{"formula": "w-Al0.67Sc0.33N(0001) capacitor (Pt(111) electrodes, shorted, V = 0)", "case": "8 cation planes thick, ordered alloy with zigzag chains of the rarer cation, fcc Pt strained to fit the film, single domain, with 1/3 O added for each outermost cation at its top interface, polarized toward the top interface", "xc": "RPBE on r²SCAN+rVV10 geometries", "remark": "the same calculation in HSE06 missed its lab check; an interface reacted", "electron Schottky barrier height with polarization pointing away from the interface [eV]": 1.45, "electron Schottky barrier height with polarization pointing toward the interface [eV]": 0.80, "p-type Schottky barrier with polarisation pointing away from the interface [eV]": 1.26, "hole Schottky barrier height with polarization pointing toward the interface [eV]": 1.91}
{"formula": "polar Pca2_1 ZrO2(111) slab between the (0001) faces of two ruthenium electrodes shorted together", "case": "6 cation planes thick, hcp Ru strained to fit the film, abrupt single-domain model, polarization counted from cubic fluorite, with 1/2 O removed and 1/2 N added for each outermost cation at its top interface, polarized away from the top interface", "xc": "TASK on r²SCAN+rVV10 geometries", "remark": "the same calculation in HSE06 missed its lab check", "electron Schottky barrier height with polarization pointing away from the interface [eV]": 1.84, "electron Schottky barrier height with polarization pointing toward the interface [eV]": 2.21, "p-type Schottky barrier with polarisation pointing away from the interface [eV]": 3.25, "hole Schottky barrier height with polarization pointing toward the interface [eV]": 2.88}
{"formula": "w-Al0.67Sc0.33N(0001) capacitor (Mo(110) electrodes, shorted, V = 0)", "case": "8 cation planes thick, ordered alloy with zigzag chains of the rarer cation, at +1% biaxial strain, bcc Mo strained to fit the film, abrupt single-domain model", "xc": "PBEsol with a finer k-mesh on r²SCAN+rVV10 geometries", "remark": "the same calculation in HSE06 missed its lab check", "electron Schottky barrier height with polarization pointing away from the interface [eV]": 0.72, "electron Schottky barrier height with polarization pointing toward the interface [eV]": 1.00, "p-type Schottky barrier with polarisation pointing away from the interface [eV]": 1.92, "hole Schottky barrier height with polarization pointing toward the interface [eV]": 1.64}
{"formula": "a shorted capacitor of wurtzite AlN (0001) between Pt(111) electrodes", "case": "8 cation planes thick, fcc Pt strained to fit the film, abrupt single-domain model, with 1/3 H added for each outermost cation at its top interface, polarized away from the top interface", "xc": "HSE06 band edges on the r²SCAN+rVV10 line-up", "remark": "this method missed its lab check; an electrode reconstructed", "electron Schottky barrier height with polarization pointing away from the interface [eV]": 3.45, "electron Schottky barrier height with polarization pointing toward the interface [eV]": 3.58, "p-type Schottky barrier with polarisation pointing away from the interface [eV]": 2.23, "hole Schottky barrier height with polarization pointing toward the interface [eV]": 2.09}